Simulation summary

Crystal; Space group; Theory; Remark; Energy of formation [eV/atom]
HfSnTiSe6; Cm; r2SCAN+rVV10; doubtful: it includes the strain energy of another functional's geometry; -1.1
MoCr7; I4/mmm; RPA@r2SCAN; -; 0.0
Ag3Al; No. 139; PET-OMAD-S (machine-learned potential); -; -0.1
InGa4As3Sb2; No. 160; r²SCAN; -; -0.3
CaIr2C2; No. 70; r2SCAN+SOC; -; 0.1
CsNaAg2Se2; No. 164; LDA; doubtful: it includes the strain energy of another functional's geometry; -0.7
ScHfAu4; No. 123; AM05; -; -0.7
BiInO2S; P4mm; BEEF-vdW; -; -1.2
La4In4SeS; No. 12; SevenNet-l3i5 (machine-learned potential); -; -1.1
YAlO2S; No. 99; r²SCAN; -; -3.1
HfRh2Al; No. 225; optB88-vdW; -; -1.0
LaPd2Sn2; No. 12; MACE-MPA-0 (machine-learned potential); -; -0.8
IrAlCu6; No. 123; HSE06; doubtful: it includes the strain energy of another functional's geometry; 0.0
Ba2TaNO3; Cmcm; OFR2; -; -2.7
Sr2CaBN3; No. 123; vdW-DF3-opt2; -; -1.2
ZnIn2Se4; P-42m; PBEsol; -; -0.6
BaTlSe6I; No. 187; HSE06; -; -0.5
Lu4S4TeSe; C2/m; MACE-MPA-0+D3(BJ) (machine-learned potential); -; -2.0
Lu3ScZn2In2; No. 107; PET-OMAD-S (machine-learned potential); -; -0.4
Hf2ZrIn9; No. 69; SG4; -; -0.2
Sn3Ge2Pb7; No. 8; r2SCAN+rVV10; doubtful: it includes the strain energy of another functional's geometry; 0.2
LaScGeO5; C2/c; LDA; -; -3.2
ilmenite CdSnO3; -; vdW-DF2; -; -1.6
Na2Ga2SeTe3; C2; optPBE-vdW; -; -0.7